Calculated properties

compound  space group  functional  volume per atom [Å^3/atom]
Ni5Ge2Al3  P4/mmm  PBE  12